Computed values

We ran DFT-PBEsol on CuAuAgIn (space group Pmm2) (1 + 1 superlattice) and found that its volume is 16.6 Å³ per atom.